Computed values

| crystal | space group | system | functional | remark | result |
|---|---|---|---|---|---|
| tetragonal GeSiO<sub>4</sub> | P-42<sub>1</sub>m, no. 113 | biaxially strained by +2.4% in the (100) plane, cell otherwise fixed | PET-OMat-S (machine-learned potential) | - | E<sub>strain</sub> 18.63 meV/atom; mean in-plane stress σ<sub>∥</sub> (positive = tensile) 13.31 GPa |
| Ti2SiGe | P2/m | -3.6% uniaxial strain along [100] | PET-OMat-S (machine-learned potential) | - | E<sub>strain</sub> 8.736 meV/atom; tension-positive uniaxial stress -5.400 GPa |
| rock salt TiN | Fm-3m, no. 225 | +1.8% shear deformation between [110] and [001] | GFN1-xTB (tight binding) | - | E<sub>strain</sub> 0.975 meV/atom; shearing stress 1.873 GPa |
| trigonal TiS<sub>2</sub> | P-3m1, no. 164 | (0001) biaxial strain, ε = +2.4% | PBE+D2 | - | E<sub>strain</sub> 11.29 meV/atom; mean in-plane stress σ<sub>∥</sub> (positive = tensile) 3.853 GPa |
| hexagonal Ge<sub>3</sub>C | P6<sub>3</sub>mc, no. 186 | (0001) biaxial strain, ε = +2.25% | MACE-MPA-0 (machine-learned potential) | - | E<sub>strain</sub> 9.564 meV/atom; mean in-plane stress σ<sub>∥</sub> (positive = tensile) 3.914 GPa |
| orthorhombic MgSn<sub>2</sub>O<sub>5</sub> | Cmcm, no. 63 | uniaxial strain ∥ [010]: -1% | rigid-ion Morse (force field) | - | E<sub>strain</sub> 0.814 meV/atom; tension-positive uniaxial stress -2.006 GPa |
| trigonal Fe<sub>2</sub>Ni | P-3m1, no. 164 | (0001) biaxial strain, ε = -3.6% | EAM (force field) | - | E<sub>strain</sub> 44.21 meV/atom; mean in-plane stress σ<sub>∥</sub> (positive = tensile) -19.58 GPa |
| HfPtS<sub>2</sub>Te<sub>2</sub> | - | nanosheet, uniaxial Δa/a<sub>0</sub> = -0.75%, with a the shortest lattice vector | PBE | - | E<sub>strain</sub> 0.415 meV/atom; uniaxial stress as force per unit width (positive for tension) -0.460 N/m |
| Si3C | P3m1 | +2.4% biaxial strain in the (0001) plane | SevenNet-0 (machine-learned potential) | doubtful: it relaxed to a cell whose proportions differ from the given one's by over 8% | E<sub>strain</sub> 3.498 meV/atom; mean in-plane stress σ<sub>∥</sub> (positive = tensile) 1.603 GPa |
| beta-Si<sub>3</sub>N<sub>4</sub> | - | +1.5% shear deformation between [1-100] and [11-20] | PET-OMat-S (machine-learned potential) | - | E<sub>strain</sub> 0.839 meV/atom; shearing stress 1.684 GPa |
| monoclinic YSc<sub>2</sub>AlN<sub>4</sub> | C2, no. 5 | biaxially strained by +1.5% in the (100) plane, cell otherwise fixed | PBEsol | - | E<sub>strain</sub> 7.605 meV/atom; mean in-plane stress σ<sub>∥</sub> (positive = tensile) 7.166 GPa |
| Hf4TiC5 | Immm | +0.8% biaxial strain in the (100) plane | MACE-MPA-0 (machine-learned potential) | - | E<sub>strain</sub> 2.836 meV/atom; mean in-plane stress σ<sub>∥</sub> (positive = tensile) 4.614 GPa |
| tetragonal PrBiTe<sub>2</sub>Cl<sub>2</sub> | P4mm, no. 99 | uniaxial strain ∥ [110]: -0.5% | MACE-MPA-0+D3(BJ) (machine-learned potential) | - | E<sub>strain</sub> 0.206 meV/atom; tension-positive uniaxial stress -0.488 GPa |
| wolframite-type ScTaO<sub>4</sub> | - | biaxially strained by +1.6% in the (100) plane, cell otherwise fixed | PET-OMat-S (machine-learned potential) | - | E<sub>strain</sub> 7.089 meV/atom; mean in-plane stress σ<sub>∥</sub> (positive = tensile) 5.747 GPa |
| cubic SrTiO3 | Pm-3m | +1% biaxial strain in the (001) plane | rigid-ion Morse (force field) | - | E<sub>strain</sub> 1.871 meV/atom; mean in-plane stress σ<sub>∥</sub> (positive = tensile) 2.443 GPa |
| monoclinic Ga<sub>4</sub>TeSe<sub>3</sub> | P2/m, no. 10 | (001) biaxial strain, ε = +1.5% | PET-MAD-S 1.6+D3(BJ) (machine-learned potential) | - | E<sub>strain</sub> 3.838 meV/atom; mean in-plane stress σ<sub>∥</sub> (positive = tensile) 1.542 GPa |
| half-Heusler MgCuBi | - | (110) biaxial strain, ε = +0.75% | PET-OMAD-S (machine-learned potential) | - | E<sub>strain</sub> 0.771 meV/atom; mean in-plane stress σ<sub>∥</sub> (positive = tensile) 0.782 GPa |
| CdHgZn2Te4 | I-4 | +1.5% uniaxial strain along [110] | Stillinger-Weber (force field) | - | E<sub>strain</sub> 1.022 meV/atom; tension-positive uniaxial stress 0.730 GPa |
| hexagonal Ti<sub>6</sub>ZnSn | P-6m2, no. 187 | (11-20) biaxial strain, ε = +1% | PBE | - | E<sub>strain</sub> 2.066 meV/atom; mean in-plane stress σ<sub>∥</sub> (positive = tensile) 1.969 GPa |
| Ta2WMoAl12 | Pmmm | +1.5% shear strain between [001] and [010] | PET-OMAD-S (machine-learned potential) | - | E<sub>strain</sub> 0.960 meV/atom; shearing stress 1.357 GPa |
| rock-salt AgCl | Fm-3m | +1.6% uniaxial strain along [001] | PBE | - | E<sub>strain</sub> 0.322 meV/atom; tension-positive uniaxial stress 0.332 GPa |
| SnGe3 | P63mc | -1% biaxial strain in the (0001) plane | MACE-MPA-0 (machine-learned potential) | - | E<sub>strain</sub> 2.011 meV/atom; mean in-plane stress σ<sub>∥</sub> (positive = tensile) -1.247 GPa |
| monoclinic Au<sub>3</sub>Ag<sub>5</sub> | Pm, no. 6 | +2% [100] uniaxial strain, lateral dimensions fixed | SevenNet-l3i5 (machine-learned potential) | - | E<sub>strain</sub> 2.877 meV/atom; tension-positive uniaxial stress 2.472 GPa |
| cubic Cu | Fm-3m, no. 225 | (001) biaxial strain, ε = +2% | PET-OMAD-S (machine-learned potential) | - | E<sub>strain</sub> 2.910 meV/atom; mean in-plane stress σ<sub>∥</sub> (positive = tensile) 1.826 GPa |